DFT results

A neutral Sn atom on Ge's site in Cl-covered Ge(001)-2×1 (1.28 nm² cell) was studied in r²SCAN+rVV10, where its mean length of the Sn atom's bonds to the host (in the top atomic layer) equals 2.64 Å, its mean length of the Sn atom's bonds to the host (in the second atomic layer) equals 2.61 Å, its mean length of the Sn atom's bonds to the host (in the third atomic layer (between the dimer rows)) equals 2.60 Å, its mean length of the Sn atom's bonds to the host (in the third atomic layer (under a dimer row)) equals 2.59 Å, its mean length of the Sn atom's bonds to the host (in the fourth atomic layer (between the dimer rows)) equals 2.60 Å and its mean length of the Sn atom's bonds to the host (in the fourth atomic layer (under a dimer row)) equals 2.57 Å. Al at the Cu(111)/TiN(111) coincidence interface with Ti-terminated TiN (solute at an Cu site, 1.1 Å from the interface plane, 0.66 nm² of interface per solute atom, matching 4:3 surface unit cells, rotated 30°, TiN at -2.4% and -2.4% strain) was studied in r²SCAN (remark: not checked against measurements; an idealized interface, with no sites tried inside the TiN), where its segregation energy from a substitutional site in bulk Cu (negative if bound) equals -0.16 eV. the aqueous cleavage of the Si-Si bond of Si(OH)3-SiH2CH3 (a cluster model of carbon-doped silicon) by OH⁻ (3 extra explicit H2O, [etchant] = 1 M, associative pathway) was studied in r²SCAN-D4/SMD//B3LYP-D4 (remark: this method missed its lab check; B3LYP-D4 and ωB97M-V disagree, so the saddle may be misplaced), where its Gibbs energy barrier at 25 °C (largest rise from the reactants or any minimum reached first) equals 58.4 kJ/mol and its log10 of the Eyring rate per bond in s⁻¹ (25 °C, 1 mol/L of etchant) equals 2.6. Within ωB97X-D3(BJ), the gas-phase reaction Si(CH3)3(NHSi(CH3)3) + Si(NH2)4 → Si(CH3)3(NHSi(NH2)3) + Si(CH3)3(NH2) (second reactant: a molecular model of an amino group; surface modeled: silicon nitride) is found to have a Si-N distance (reacting bond in the first reactant) of 1.73 Å, a Si-N Mayer bond order (reacting bond in the first reactant) of 1.08, a Hirshfeld charge on the Si at the reaction site in the first reactant of 0.42 e, a H-N distance (reacting bond in the second reactant) of 1.01 Å and a H-N Mayer bond order (reacting bond in the second reactant) of 0.95. the reaction C2H2* → 2 CH* on Ni-terminated δ-Ni2Si(100) (axes b < a < c) was studied in harmonic transition-state theory on rev-vdW-DF2 (remark: this method missed its lab check on barriers; the saddle has no imaginary mode on a rigid slab; the surface itself rearranges; the barrier may be too low, as DFT didn't follow the whole path), where its log10 of the forward rate constant in s⁻¹ (200 °C) equals -3.6, its log10 of the forward rate constant in s⁻¹ (300 °C) equals -0.6, its log10 of the forward rate constant in s⁻¹ (400 °C) equals 1.4, its log10 of the backward rate constant in s⁻¹ (300 °C, per site at unit coverages) equals 5.1 and its log10 of the reaction probability per collision from the gas (300 °C) equals -0.3. the gas-phase abstraction Ir(EtCp)(cod) + OH → Ir(cyclo[C(CHCH3)CHCHCHCH])(cod) + H2O (cod: 1,5-cyclooctadiene) was studied in ωB97X-D3(BJ), where its C-H distance (reacting bond in the first reactant) equals 1.10 Å, its C-H Mayer bond order (reacting bond in the first reactant) equals 0.93, its Hirshfeld charge on the Ir in the first reactant equals 0.19 e and its Hirshfeld charge on the C at the reaction site in the first reactant equals -0.07 e. Within LAK on r²SCAN geometries, an O atom (bonded to 3 Ga at 1.88 to 1.90 Å) (the 3rd highest in coupling of 3 such) in amorphous Ga2O3 (a-Ga2O3) (quenched structure 1, no defects) (remark: such values missed their lab check; a learned potential made the glass; the sign means little, as η is near 1) is found to have a quadrupole coupling C_Q of ¹⁷O of -3.04 MHz. Within HSE06, an O vacancy (charge +1; the missing O was bonded to 1 In and 2 Ga; nearest metals Ga at 1.7 Å, Ga at 1.8 Å, In at 2.5 Å, In at 3.5 Å and In at 3.8 Å) in amorphous In-Ga mixed oxide with a molar In-to-Ga ratio of 1:1 (remark: not checked against measurements; a learned potential made the glass) is found to have an energy relative to the mean of the two neighbouring charge states (positive if this form is never stable) of 1.82 eV. An O atom (bonded to 2 In and 2 Zn; 3.52 Å from the defect) at interstitial H (charge -1; as a hydroxyl; nearest metals Ga at 2.4 Å, In at 2.6 Å, In at 2.7 Å, Zn at 3.3 Å and In at 3.6 Å) in a-In–Ga–Zn–O with cation ratio In:Ga:Zn = 3:1:2 was studied in LAK on r²SCAN geometries (remark: such values missed their lab check; a learned potential made the glass; it may ionize in a larger cell; metals trap two of the electrons, and in HSE06 such forms are almost never as stable as charge +1), where its quadrupole coupling C_Q of ¹⁷O equals 3.61 MHz. Within r²SCAN, nickel monosilicide (Pnma, #62) (MnP-type cell with c > a > b, [010] shear loading on (001), otherwise stress-free) (remark: not well converged with the k-mesh, so an early peak may not be real) is found to have a true shear stress (at 10.9% shear strain) of 8.57 GPa, a true shear stress (at 11.4% shear strain) of 8.18 GPa, a true shear stress (at 12.2% shear strain) of 7.51 GPa and a true shear stress (at 14% shear strain) of 7.88 GPa. Within r²SCAN+rVV10, a vacuum-separated ZrO2 (-111) slab containing 3 cation layers and constructed from the monoclinic structure (space group P21/c) (4 × (O → 2 F) per face per cell, cell area 44 Å²) (remark: not checked against measurements) is found to have a mean bond length of O bound to 3 cations (at the surface) of 2.07 Å, a mean Bader charge of O bound to 3 cations (at the surface) of -1.26 e, a mean bond length of O bound to 4 cations (at the surface) of 2.20 Å and a mean Bader charge of O bound to 4 cations (at the surface) of -1.32 e. Within r²SCAN+rVV10, polar orthorhombic ZrO2 whose cation sites are 6.25% Y and 3.12% Ti, with 1.56% of the O sites vacant to compensate (at zero stress, single quasirandom Zr29Y2TiO63 supercell without domain walls, tensor axes: 1 long axis, 3 along P (P = 0 in fluorite)) (remark: not checked against measurements; uncertain, as one strain is very soft; functionals disagree widely) is found to have a piezoelectric constant d33 of -2.1 pm/V. Within HSE06 (partly with r²SCAN force constants) + T-matrix and Boltzmann transport, Ga on C's site in 4H-SiC (P63mc) (4H polytype, hexagonal (h) C site, charge -1, no free-carrier scattering, 1e20 defects/cm³) (remark: the same calculation in r2SCAN missed its lab check on dopants that give free carriers; the defect's scattering is probably a little low) is found to have a mean phonon-defect scattering rate (2 THz) of 0.62 ns⁻¹, a mean phonon-defect scattering rate (3 THz) of 5.2 ns⁻¹, a mean phonon-defect scattering rate (4 THz) of 50 ns⁻¹, a mean phonon-defect scattering rate (6 THz) of 150 ns⁻¹, a mean phonon-defect scattering rate (8 THz) of 120 ns⁻¹ and a mean phonon-defect scattering rate (12 THz) of 120 ns⁻¹. The reaction O-H* + MoO2Cl2 → O-MoO2Cl* + HCl at a full inhibitor layer of (dimethylamino)trimethylsilane (bound by SiMe3(NMe2) + H* → SiC3H9* + C2H7N; 2.8 per nm²), less one molecule per cell, on amorphous SiO2 with 4.1 OH per nm² (1.45 nm² cell, gas at 10 Pa) was studied in transition-state theory on HSE06-D3(BJ)//r²SCAN+rVV10 (remark: not checked against measurements; one patch of a glass that a learned potential made; the slab has a lower form; with estimated vibrations), where its log10 of the net rate per site in s⁻¹, ignoring competing reactions (250 °C) equals -2.1, its log10 of the net rate per site in s⁻¹, ignoring competing reactions (400 °C) equals -1.7 and its log10 of the net rate per site in s⁻¹, ignoring competing reactions (550 °C) equals -1.4. A nickel dopant on a hafnium site in monoclinic hafnium dioxide (P21/c, #14) (lowest-energy structure taken separately for each charge) was studied in HSE06 (remark: the spin is unsure; the supercell may bias an open shell's anisotropy; not checked against measurements), where its slope of the formation energy with tensile biaxial strain in the (001) plane (charge -1, Fermi level at the valence band top) equals 65 meV/% and its slope of the formation energy with tensile strain under uniaxial stress along [100] (charge -1, Fermi level at the valence band top) equals -21 meV/%. non-polar orthorhombic (Pbcn) HfO2 with Ce on 12.5% of the cation sites, with the dopants filling adjacent cation planes in turn, normal to the polar phase's a axis (variable-cell relaxation to zero stress, Hf28Ce4O64 supercell) was studied in r²SCAN (remark: not checked against measurements), where its energy relative to the polar Pca21 phase equals 32.0 meV per formula unit. Ta(NMe2)5 adsorbed on hydroxylated rutile SnO2(110), with 4.7 terminal OH and 4.7 bridging OH per nm² (coverage 0.78 per nm², intact) was studied in rev-vdW-DF2//r²SCAN+rVV10 (remark: not checked against measurements; the gap nearly closes, so it's sensitive to the cell and method; depends on the slab's thickness), where its adsorption energy (negative if bound) equals -0.87 eV. The reaction Ti* + SiCl4(g) → [1 Si in Ti's place]* + TiCl4(g) at a top Ti atom (originally bonded to 5 O) on bare anatase TiO2(101) (1.55 nm² cell) was studied in r²SCAN+rVV10 (remark: not checked against measurements), where its reaction energy of the conversion equals 0.00 eV. the reaction H2* + Cl* → HCl* + H* on Mo/N-terminated β-Mo2N(001) was studied in harmonic transition-state theory on RPBE//rev-vdW-DF2, where its log10 of the forward rate constant in s⁻¹ (200 °C, per site at unit coverages) equals -1.8, its log10 of the forward rate constant in s⁻¹ (300 °C, per site at unit coverages) equals 1.0, its log10 of the forward rate constant in s⁻¹ (400 °C, per site at unit coverages) equals 3.0 and its log10 of the backward rate constant in s⁻¹ (300 °C, per site at unit coverages) equals 12.4. Within HSE06 on r²SCAN geometries, beta-Ga2O3 (C2/m) containing 3.2×10²¹ silicon atoms per cubic centimeter in place of 8.33% of its gallium atoms (neutral impurity under periodic boundary conditions, site surrounded by 4 O, cell held at the undoped r2SCAN lattice, without spin-orbit coupling) (remark: not checked against measurements) is found to have a number of free electrons per dopant of 1 and a computed band gap of the undoped host of 4.151 eV. Within transition-state theory on r²SCAN+rVV10, a lone copper adatom at an A step on Cu(111) whose edge has indium in every second site (remark: this method missed its lab check on barriers; the adatom is metastable, as it's lower once it enters or rearranges the surface; the added element's arrangement is assumed) is found to have a rate per path of hopping along the step's foot (25 °C) of 1.4e+07 s⁻¹, a rate per path of hopping along the step's foot (100 °C) of 1.7e+08 s⁻¹, a rate per path of hopping along the step's foot (250 °C) of 2.9e+09 s⁻¹ and a rate per path of hopping along the step's foot (400 °C) of 1.4e+10 s⁻¹. Within r²SCAN+rVV10, an inhibitor layer of butylphosphonic acid (bound by BuPO3H2 + OH* → PC4H10O3* + H2O) on Cu2O(100) with 5.6 bridging OH/nm² (model of native copper oxide) (1.43 nm² supercell, coverage of 0.7 molecules/nm²) is found to have a fraction of the surface covered by the molecules' van der Waals spheres of 0.28, a diameter of the widest opening of 8.8 Å and a mean height of the molecules' top atoms above the surface of 3.4 Å. A Zn atom (neighbours O at 1.99, 2.04, 2.04, 2.10 and 2.25 Å; nearest metal Zn at 2.83 Å; 3.84 Å from the defect) at an O vacancy (charge +1; the missing O was bonded to 1 In, 1 Ga and 2 Zn; nearest metals Zn at 1.6 Å, Ga at 1.9 Å, Zn at 2.3 Å, In at 3.0 Å and Ga at 3.2 Å) in amorphous InGaZnO4 (a-InGaZnO4) was studied in r²SCAN (remark: not checked against measurements; a learned potential made the glass; the structure isn't a minimum in HSE06; the isotropic part lacks core polarization; this form is never the stable one in HSE06), where its isotropic ⁶⁷Zn hyperfine coupling equals 14.0 MHz, its principal ⁶⁷Zn hyperfine value (smallest in size) equals 13.5 MHz, its principal ⁶⁷Zn hyperfine value (middle in size) equals 13.8 MHz and its principal ⁶⁷Zn hyperfine value (largest in size) equals 14.8 MHz. the gas-phase reaction Ge(NEtMe)4 + NH3 → Ge(NH2)(NEtMe)3 + HNEtMe was studied in ωB97M(2)//PBE0-D3(BJ) (remark: not checked against measurements; the barrier from the reactants' complex may be much higher), where its activation enthalpy at 298 K (one step, from separated reactants) equals 134.5 kJ/mol.